First-principles data

According to RPBE, the O–vacancy complex in Co in Fm-3m, cubic (FM state, O 5-fold coordinated to Co) has a shortest O-Co interatomic distance of 1.92 angstrom and an O offset from the closest perfect-lattice Co position (a vacancy) of 1.56 angstrom.